DFT results

compound & space group & system & theory & remark & result & experiment \\
\hline
Pd2Bi & P-62m & (10-10) surface, 6.7 Å film & HSEsol & - & calculated band gap 0.0 eV & bulk Pd2Bi (B8_1, P63/mmc): band gap = 0 eV (a metal, no gap) \\
ZnCd4SeTe4 & Cm, no. 8 & neutral V_Te (site 2 of 4), 30-atom cell, μi = μi(pure element) & DFT (LDA) & doubtful: it includes the strain energy of another functional's geometry & formation energy 3.1 eV & - \\
YNiGe2 & Cmcm & (100) surface, 8.1 Å film & DFT (r2SCAN) & - & surface energy 1.3 J/m² & - \\
ZnCd2S2Te & P3m1, no. 156 & - & HSE03 & - & calculated widest gap near the Fermi level 1.074 eV; calculated gap between filled and empty levels 1.074 eV & - \\
Sc4SbTeS3 & Cm, no. 8 & - & PET-OMat-S (machine-learned potential) & - & formation energy -1.5 eV per atom & - \\
Ru2Si & C2/m, no. 12 & (001) facet, d_slab = 5.4 Å & HSE12s & doubtful: it includes the strain energy of another functional's geometry & surface energy 2.5 J/m² & - \\
Sr3Sn2O7 & Cmcm & C substituting for O (site 1 of 4), 1 in 14 & hybrid DFT (HSE06) & - & calculated widest gap near the Fermi level 2.413 eV; calculated gap between filled and empty levels 2.413 eV; net spin moment of the cell 2 μB; largest spin moment on one atom 1.240 μB & - \\
Cd3Zn2Te5 & Cm & (010) surface, 4.5 Å film & PET-OMAD-S (machine-learned potential) & - & surface energy 0.2 J/m² & - \\
CuAg & P4/nmm, no. 129 & (100) facet, d_slab = 4.3 Å & DFT-PBEsol & - & surface energy 1.5 J/m² & - \\
AuCuAl & Ama2 & In substituting for Au, 1 in 12 & DFT (r2SCAN) & - & density of states within about 0.4 eV of the Fermi level 0.228 states/eV per atom & - \\
Y3Cu2In3 & P-62m & - & hybrid DFT (HSE06) & - & calculated band gap 0.0 eV & - \\
Sr4SbTe2Cl & I4/mmm, no. 139 & - & hybrid DFT (HSE06) & - & lattice constant a 6.596 Å; lattice constant c 13.38 Å; density 4.351 g/cm³; mean distance to the nearest neighbour 3.273 Å; shortest distance between two atoms 3.230 Å & - \\